Computed values

PdSeS(0 1 0) (P2₁/c), 11.5 Å film; GGA-PBE; work function 4.72 eV
Ni-Fe compound NiFe (Cccm), (0 0 1)-oriented surface, 8.7 Å film; GGA-PBE; work function 4.27 eV
PdNiGeSi (Pmn21), (010) surface, 5.7 Å film; r²SCAN; work function 4.80 eV
auricupride (AuCu₃), (1 1 1)-oriented surface, 6.6 Å film; GGA-PBE; work function 4.83 eV
GaP, (10-10) film, about 10 Å thick, with Sb for the outermost P; GGA-PBEsol; work function 3.84 eV
rock-salt TiN (Fm-3m), (110) surface, 6.0 Å film; GGA-PBEsol; work function 3.38 eV [lab value: TiN (Fm-3m): work function = 4.6 eV]
WGeSi(1 1 0) (Cmcm), 12.1 Å film; GGA-PBEsol; work function 4.64 eV
C40 CrSi₂(0001), 8.5 Å film; GGA-PBE (remark: doubtful); work function 4.19 eV [lab value: CrSi2 (P6222): work function = 3.9 eV (approximate mid-value of reported values)]